{"formula": "β-Si3N4(0001) functionalized with NH2 at 6.0/nm² and NH at 6.0/nm²", "case": "band of the rock of NH2 bonded to Hf and Si (mixed with the twist of NH2 bonded to Hf and Si; one mode per cell) at the reacting site after the step N-H* + Hf(OMe)4 → N-Hf(OMe)3* + MeOH, computational cell 1.5 nm² in area", "xc": "rev-vdW-DF2", "remark": "such values missed their lab check in r2SCAN+rVV10; the product may have lower forms; less sure, as it couples to atoms that were held", "harmonic frequency ω [cm⁻¹]": 840}
{"formula": "amorphous SiO2 with 4.1 OH per nm²", "case": "band of the bend of CH bonded to two C and Hf (mixed with the C-C stretch of CH bonded to two C and Hf; the 3rd highest in wavenumber of 6 such; 2 modes per cell) at the reacting site after the step O-H* + O-Hf(C5H5)(NMe2)2* → (O)2Hf(C5H5)(NMe2)* + HNMe2 (earlier: HfCp(NMe2)3 binds at O-H and loses NMe2 as HNMe2), 1.5 nm² cell", "xc": "rev-vdW-DF2", "remark": "such values missed their lab check in r2SCAN+rVV10; one small patch, and a learned potential made the glass; the product may have lower forms", "intensity-weighted mean harmonic frequency [cm⁻¹]": 1058}
{"formula": "(2×1) reconstruction of clean Si(001)", "case": "band of the Si-Si stretch of SiH3 bonded to Si (mixed with the motion of the slab's own bonds; one mode per cell) at the reacting site after the step SiH4(g) → SiH3* + H* (at the two atoms of one dimer (bare Si and bare Si)), computational cell 2.4 nm² in area", "xc": "rev-vdW-DF2", "remark": "the product may have lower forms", "harmonic frequency ω [cm⁻¹]": 448}
{"formula": "OH-covered monoclinic HfO2(-111) (2.3 terminal OH nm⁻², 2.3 bridging OH nm⁻²)", "case": "band of the Hf-O stretch of OH bonded to Hf (mixed with the torsion of OH bonded to Hf; one mode per cell) at the reacting site before the step O-H* + SiMe2(NMe2)2 → O-SiMe2(NMe2)* + HNMe2, computational cell 1.3 nm² in area", "xc": "r²SCAN+rVV10", "remark": "such values missed their lab check in r2SCAN+rVV10", "harmonic frequency ω [cm⁻¹]": 536}
{"formula": "α-aluminum(III) oxide", "case": "interstitial hydrogen (H_i), charge +1, C1 symmetry, local vibrational mode: the 2nd highest of 3, a bend or wag of H across its bond to O", "xc": "PBEsol at r²SCAN's lattice", "harmonic frequency ω [cm⁻¹]": 1296}